DFT results

Compound	Method	Shortest C-Ru distance (adsorbate C, surface Ru) [Å]	Maximum C-C bond length within the adsorbate [Å]
CH3CHCHCH2/Ru(10-15)	rev-vdW-DF2	2.12	1.51